| Formula | Symmetry | System | Theory | Remark | Result |
|---|---|---|---|---|---|
| Zr2TaWSi2 | Pmn21 | - | TM | - | average DOS within approximately ±0.4 eV of the Fermi level 0.302 states/eV per atom |
| Sc₅Sb₄Te | I4/m | - | DFT-r2SCAN | - | average DOS within approximately ±0.4 eV of the Fermi level 0.302 states/eV per atom |
| CoRu₅Nb₃Ta | Cm | - | DFT-r2SCAN | - | average DOS within approximately ±0.4 eV of the Fermi level 0.590 states/eV per atom; energy of mixing ΔE_mix (reference states: Nb₄Ru₅Co and Ta₄Ru₅Co, both in space group C2/m) -2.683 meV/atom |
| Ir₂RbCs₃Cl₂Br₁₀ | Pmm2 | - | DFT-PBEsol | - | average DOS within approximately ±0.4 eV of the Fermi level 0.650 states/eV per atom; spin polarization near EF -32.02 %; highest spin magnetic moment among all atomic sites 0.488 Bohr magnetons; energy of mixing ΔE_mix (reference states: Cs₂IrClBr₅ and Rb₂IrClBr₅, both in space group I4mm) 0.520 meV/atom |
| 5H-CaAlSi | P-6m2 | Sn substituting for Si (site 3 of 3), 1 in 20 | DFT-PBEsol | - | average DOS within approximately ±0.4 eV of the Fermi level 0.327 states/eV per atom |
| Ca₅As₃ | P6₃/mcm | - | DFT-r2SCAN | - | average DOS within approximately ±0.4 eV of the Fermi level 0.236 states/eV per atom |
| In₂Au₂Co | P3m1 | Li_{Au} (11-fold site), 1 out of 12 | DFT-HSE06 | - | average DOS within approximately ±0.4 eV of the Fermi level 0.244 states/eV per atom; highest spin magnetic moment among all atomic sites 2.047 Bohr magnetons |
| Ni₃RuY₄ | P4/mmm | Va_{Ni} (q = 0) (site 1 of 2), 32-atom supercell | DFT-PBEsol | - | average DOS within approximately ±0.4 eV of the Fermi level 0.585 states/eV per atom |
| In₃Y₁₀Te₃ | P6̄2m | Se_{Te}, 1 out of 6 | DFT-r2SCAN | - | average DOS within approximately ±0.4 eV of the Fermi level 0.689 states/eV per atom |
| Co₄Hf₃Ge₄ | C2/m | - | SG4 | - | average DOS within approximately ±0.4 eV of the Fermi level 0.693 states/eV per atom |
| L12 Co₃V | - | Nb_{Co}, dopant: Nb, 8.33% | DFT-PBEsol | - | average DOS within approximately ±0.4 eV of the Fermi level 1.055 states/eV per atom |
| delta-Al3Ni2 | P-3m1 | Cu substituting for Ni, 1 in 18 | DFT-HSE06 | - | average DOS within approximately ±0.4 eV of the Fermi level 0.206 states/eV per atom |
| Ni₁₁CoFe₄ | P4/mmm | - | SOGGA | - | average DOS within approximately ±0.4 eV of the Fermi level 0.845 states/eV per atom; spin polarization near EF -56.41 %; highest spin magnetic moment among all atomic sites 2.839 Bohr magnetons |
| beta-Cu₄Ti | - | (100) slab, 8.9 Å slab | r2SCAN+D3(BJ) | - | average DOS within approximately ±0.4 eV of the Fermi level 0.535 states/eV per atom |
| Ga₂TiZr₂ | C2/m | Ta_{Ti}, 1 out of 7 | r2SCAN+SOC | - | average DOS within approximately ±0.4 eV of the Fermi level 0.864 states/eV per atom |
| PdTiGe | P6̄m2 | Ti_{Ge} (q = 0), 36-atom supercell | revTPSS | - | average DOS within approximately ±0.4 eV of the Fermi level 0.736 states/eV per atom |
| PdLaP | P6₃/mmc | Ca_{La}, 1 out of 8 | WC | doubtful | average DOS within approximately ±0.4 eV of the Fermi level 0.241 states/eV per atom |
| PdPtSi | P4/nmm | - | MGGAC | - | average DOS within approximately ±0.4 eV of the Fermi level 0.198 states/eV per atom |
| ZrPd3Ge2 | Pmc21 | - | rMS-RPBEl | - | average DOS within approximately ±0.4 eV of the Fermi level 0.551 states/eV per atom |
| Cu2CdSnSe2Te2 | Fmm2 | - | r2SCAN+rVV10 | - | average DOS within approximately ±0.4 eV of the Fermi level 0.115 states/eV per atom |
| Ga₄N₃As | Cm | Mg_{Ga} (next to 3 N), 1 out of 16 | DFT-HSE06 | - | average DOS within approximately ±0.4 eV of the Fermi level 0.047 states/eV per atom |
| Al₃Ta₄ | P6/mmm | - | mBEEF | - | average DOS within approximately ±0.4 eV of the Fermi level 0.740 states/eV per atom |
| Al₂Pt₄ScY | P6̄m2 | Al_{Y} (q = 0), 32-atom supercell | DFT-HSE06 | - | average DOS within approximately ±0.4 eV of the Fermi level 0.374 states/eV per atom |
| MgB | R3̄m | Bᵢ (q = 0), 52-atom supercell | v2-sregTM | - | average DOS within approximately ±0.4 eV of the Fermi level 0.229 states/eV per atom |
| AlB2-type MnB2 | P6/mmm | Al substituting for Mn, 1 in 8 | DFT-PBEsol | not the ground state | average DOS within approximately ±0.4 eV of the Fermi level 0.368 states/eV per atom; spin polarization near EF -1.66 %; total spin magnetic moment of the cell 12.44 Bohr magnetons; highest spin magnetic moment among all atomic sites 2.326 Bohr magnetons |
| Al₃RhNb₂ | P6₃/mmc | Va_{Rh} (q = 0), 36-atom supercell | AM05 | - | average DOS within approximately ±0.4 eV of the Fermi level 0.633 states/eV per atom |
| Ru₃Sc₃Ge₂Si | P6̄2m | Va_{Sc} (q = 0), 27-atom supercell | DFT-PBEsol | - | average DOS within approximately ±0.4 eV of the Fermi level 0.460 states/eV per atom |
| Pt₆Y₂P | C2/m | S_{P}, dopant: S, 25% | TM | - | average DOS within approximately ±0.4 eV of the Fermi level 0.405 states/eV per atom |
| In₃CuCo | P3m1 | Al_{In} (next to 3 Co and 3 Cu), 1 out of 18 | DFT-PBEsol | - | average DOS within approximately ±0.4 eV of the Fermi level 0.418 states/eV per atom |
| Pd₆Ge₂S | P31m | - | HISS | - | average DOS within approximately ±0.4 eV of the Fermi level 0.301 states/eV per atom |
| theta-CuAl₂ | I4/mcm | - | DFT-PBEsol | - | average DOS within approximately ±0.4 eV of the Fermi level 0.342 states/eV per atom |
| SnZn₄Au₃Ba₂ | P4̄m2 | - | BEEF-vdW | - | average DOS within approximately ±0.4 eV of the Fermi level 0.499 states/eV per atom |